Compound & Symmetry & Method & Remark & Energy relative to the composition-weighted average of ZnGeSn2O6 and ZnGeHf2O6 in their R3 forms [meV atom⁻¹] \\
\hline
GeHfO6SnZn & R3, rhombohedral & PBE & doubtful: it includes the strain energy of another functional's geometry & 5.252 \\